Formula	Symmetry	System	Method	Mean lattice thermal conductivity κ_L at 300 K (BTE, machine learning potential) [W m-1 K-1]	Largest principal value of the lattice thermal conductivity tensor at 300 K (machine learning interatomic potential, phonon BTE) [W m-1 K-1]	Lowest directional lattice thermal conductivity at 300 K from the Boltzmann transport equation with a machine-learning interatomic potential [W m-1 K-1]	Highest-to-lowest directional ratio of lattice thermal conductivity κ_l at 300 K obtained by solving the BTE with a machine learning potential (MLP)	Isotopically pure mean κ_L at 300 K (MLIP, BTE) [W m-1 K-1]	Phonon ⟨Γ/ω⟩ at 300 K (MLIP, BTE) [%]
Li4Sr2CuN3	Cmmm	temperature: 300	Boltzmann equation in PET-MAD, on a structure that the potential relaxed and DFT didn't	11.24	18.28	4.27	4.28	11.75	1.5